r2SCAN gives an extra Sb atom in hydrogenated amorphous silicon, with 10% H (charge -1, mean over cells' lowest sites) (remark: this method missed its lab check; a learned potential made the glass) a d_min(Sb–X), X = any neighbouring atom of 2.55 Å.

r2SCAN predicts that an interstitial Sb atom in a-SiC:H with 42% H (q = -1, average of the lowest-energy sites of the cells) (remark: this method missed its lab check; the glass is a bond-switching model) has a d_min(Sb–X), X = any neighbouring atom of 1.89 Å.